First-principles data

When AgGaAl in P3m1 (spin-orbit: if heavy) is calculated with r²SCAN with the coupling to phonons, the Sommerfeld coefficient γ in r2SCAN, with any correction for spin-orbit coupling is 2.68 mJ/(mol K²).
We ran Eliashberg theory (on r²SCAN's linear response, with PBEsol's spin-orbit correction) on LaMg2Sb2 in P-3m1 and found that its Sommerfeld coefficient γ in r2SCAN, with any correction for spin-orbit coupling is 6.77 mJ/(mol K²), its superconducting temperature by anisotropic Eliashberg theory in r2SCAN, with any correction for spin-orbit coupling is 0.4 K, its electron-phonon coupling λ is 0.44, its superconducting temperature by isotropic Eliashberg theory is 0.4 K, its London penetration depth without defects in r2SCAN, with any correction for spin-orbit coupling is 74 nm and its coherence length without defects in r2SCAN, with any correction for spin-orbit coupling is 1442 nm.
We ran r²SCAN with the coupling to phonons on BeAl3 in Pm-3m (spin-orbit: if heavy) and found that its Sommerfeld coefficient γ in r2SCAN, with any correction for spin-orbit coupling is 5.46 mJ/(mol K²).
When cubic Sc4O3N in Pm-3m (spin-orbit: if heavy) is calculated with r²SCAN with the coupling to phonons, the Sommerfeld coefficient γ in r2SCAN, with any correction for spin-orbit coupling is 9.68 mJ/(mol K²).
When trigonal Ba3SrSi8 (barium strontium silicide) in P-3m1 (spin-orbit: if heavy) is calculated with r²SCAN with the coupling to phonons, the Sommerfeld coefficient γ in r2SCAN, with any correction for spin-orbit coupling is 8.31 mJ/(mol K²).
When ζ-Ti4N3 is calculated with r²SCAN with the coupling to phonons, the Sommerfeld coefficient γ in r2SCAN, with any correction for spin-orbit coupling is 11.23 mJ/(mol K²).
When rhombohedral Ti2MoC2N in R-3m is calculated with r²SCAN with the coupling to phonons, the Sommerfeld coefficient γ in r2SCAN, with any correction for spin-orbit coupling is 3.97 mJ/(mol K²).
When ScTiAl6 in Fm-3m (spin-orbit: if heavy) is calculated with r²SCAN with the coupling to phonons, the Sommerfeld coefficient γ in r2SCAN, with any correction for spin-orbit coupling is 7.95 mJ/(mol K²).
We ran r²SCAN with the coupling to phonons on cubic Ti-Tc-Ru compound Ti2TcRu in Fm-3m (spin-orbit: if heavy) and found that its Sommerfeld coefficient γ in r2SCAN, with any correction for spin-orbit coupling is 7.41 mJ/(mol K²).
We ran r²SCAN with the coupling to phonons on T1-Mo5Si3 and found that its Sommerfeld coefficient γ in r2SCAN, with any correction for spin-orbit coupling is 13.48 mJ/(mol K²).
We ran r²SCAN with the coupling to phonons on orthorhombic Sr-In compound Sr2In in Pnma (spin-orbit: if heavy) and found that its Sommerfeld coefficient γ in r2SCAN, with any correction for spin-orbit coupling is 8.57 mJ/(mol K²).
When trigonal Ti2Nb2C3Cl2 in P-3m1 (spin-orbit: if heavy) is calculated with r²SCAN with the coupling to phonons, the Sommerfeld coefficient γ in r2SCAN, with any correction for spin-orbit coupling is 14.10 mJ/(mol K²).